When TlSbI4 in P2_1 is calculated with r2SCAN, the conduction-band effective mass is 0.73 m0. We ran HSE06 on LaAg2AlS4 in I-42m and found that its theoretical smallest direct gap is 1.52 eV. We ran r2SCAN on Mg3Ga5 in P4/mmm and found that its formation energy is -0.07 eV atom⁻¹. When nitryl chloride (NO2Cl) in P2_1 is calculated with r²SCAN+rVV10, the atomic volume is 17.1 Å3/atom. We ran HSE06 on TlYO2 in P6_3/mmc and found that its atomic volume is 16.9 Å3/atom. When Cs2GeBrCl3 in Aem2 is calculated with r2SCAN, the dn_avg/dP is 130.90 10⁻³ per GPa, the max. stress optical coefficient (SOC) is 176.03 per TPa, the largest longitudinal-mode acousto-optic figure of merit is 934.04 10⁻¹⁵ s³/kg and the Brillouin figure (n⁷p²/ρv)_max is 7394.6 10⁻⁹ m² s/kg. When α-PbO2-type calcium chloride is calculated with HSE06, the theoretical bandgap is 7.17 eV. Measurements on CaCl2 (Pnnm) find a band gap of 10.5 eV (single crystal, XPS and quantum yield). When In3SiTe2 in P-3m1 is calculated with r2SCAN, the flat-surface solar absorptance is 42 %, the plasmonic quality factor −ε1/ε2 at 633 nm is 0.00, the 633 nm reflectivity is 55 %, the daylight transmittance at a film thickness of 10 nm is 15 % and the reflectance difference between polarizations at 633 nm is 1 points.